Task: estimate the HSE06 result for SnLi2N2 (P-3m1, #164).
Answer: volume 9.9 Å³ per atom

Q: What does PET-OMAD-S (machine-learned potential) give for SnCdNaKS4 (I-4, #82)?
A: The elastic constant C44 is 13.75 GPa, the Poisson's ratio (Hill average) is 0.345, the longitudinal speed of sound in a polycrystal is 3.460 km/s, the transverse speed of sound in a polycrystal is 1.682 km/s and the elastic Debye temperature is 188.9 K.

Q: What does HSE06 give for AuSbO2 (P2_1/m, #11) (remark: doubtful: it relaxed to a cell whose proportions differ from the given one's by over 8%)?
A: The bulk modulus is 25 GPa.

Task: estimate the AM05 result for CeLiS2 (R-3m, #166).
Answer: net magnetic moment 0.25 μB per atom